NiSiV (No. 216), (110) face, film thickness 5.8 Å; PBE; work function 4.60 eV
D019 Co3W, (0001) face, film thickness 8.2 Å; PBE; work function 5.09 eV
C54-Si2Ti, (001) face, film thickness 4.2 Å; LDA; work function 4.24 eV [observed: Si2Ti (Fddd): work function 3.95 eV]
MoO3, point defect P_O (site 1 of 3) in a sheet, 16.7% P substitution; SCAN (remark: doubtful); work function 7.55 eV